Crystal & Method & Remark & Binding energy of the free neutral atom to the sheet (positive if bound) [eV] \\
\hline
Pt adatom on free-standing monolayer InSe & r2SCAN+rVV10 & not checked against measurements & 4.29 \\